Computed values

HISS predicts that Zr4MoHfN6 [Pm, #6] has a density of states within about 0.4 eV of the Fermi energy of 0.236 states/eV per atom. PBEsol predicts that a tin-on-antimony substitution in Sc4SbTe3 [Cmmm, #65] (1 in 4) has a density of states within about 0.4 eV of the Fermi energy of 0.623 states/eV per atom. r2SCAN+rVV10 predicts that CrHfSi [Pnma, #62] has a density of states within about 0.4 eV of the Fermi energy of 0.550 states/eV per atom. r2SCAN gives a sodium-on-niobium substitution in rock salt NbC [Fm-3m, #225] (1 in 16) a density of states within about 0.4 eV of the Fermi energy of 0.346 states/eV per atom. WC gives a hafnium-on-titanium substitution (site 1 of 2) in Ti2Si2MoC5 [P3m1, #156] (1 in 8) a density of states within about 0.4 eV of the Fermi energy of 0.314 states/eV per atom. rev-vdW-DF2 predicts that Ta7Se12 [C2/m, #12] has a density of states within about 0.4 eV of the Fermi energy of 0.505 states/eV per atom. HSE06 predicts that the neutral oxygen interstitial in AlMo14W [P4/mmm, #123] (32-atom cell) has a density of states within about 0.4 eV of the Fermi energy of 0.423 states/eV per atom. r2SCAN gives a zinc-on-aluminum substitution (next to 3 Al, 8 Ru and 3 Ti) in Al3PtRu4Ti2 [Cm, #8] (1 in 9) a density of states within about 0.4 eV of the Fermi energy of 0.396 states/eV per atom. vdW-DF3-opt1 gives a neutral titanium-on-rhodium antisite defect in RhCrTi2 [P4/mmm, #123] (32-atom cell) a density of states within about 0.4 eV of the Fermi energy of 0.929 states/eV per atom. PBEsol predicts that a neutral calcium-site vacancy in Ru2CaC2 [I4/mmm, #139] (25-atom cell) has a density of states within about 0.4 eV of the Fermi energy of 0.425 states/eV per atom. HSE06 predicts that CuAgP2Se2 [Pmc21] has a density of states within about 0.4 eV of the Fermi energy of 0.073 states/eV per atom. r2SCAN+SOC predicts that In5Hf4Sc [P4/mmm, #123] has a density of states within about 0.4 eV of the Fermi energy of 0.626 states/eV per atom. r2SCAN+rVV10 predicts that a platinum-on-nickel substitution in NiGe [P4/nmm, #129] (1 in 16) has a density of states within about 0.4 eV of the Fermi energy of 0.317 states/eV per atom. r2SCAN gives C15 Co2Ta [Fd-3m, #227] a density of states within about 0.4 eV of the Fermi energy of 1.009 states/eV per atom, a degree of spin polarisation around EF of 4.69 % and a max. atomic spin moment ms of 1.460 Bohr magnetons. PBEsol gives an iron-on-cobalt substitution in Co2CaSiP [I4mm, #107] (1 in 10) a density of states within about 0.4 eV of the Fermi energy of 0.587 states/eV per atom. HSEsol predicts that MoV2O6 [P42/mnm, #136] has a density of states within about 0.4 eV of the Fermi energy of 0.438 states/eV per atom.